Formula, Space group, Case, Method, Calculated band gap [eV]
NiAuMg2, P4/mmm, +0.5% biaxial strain in the (110) plane, optB86b-vdW, 0.00